YIrW3O12 [R-3] / r2SCAN / rigidity modulus 20 GPa / modulus of elasticity 52 GPa
TlPb2SbO4 [Pmn21] / r2SCAN+rVV10 / rigidity modulus 13 GPa / modulus of elasticity 33 GPa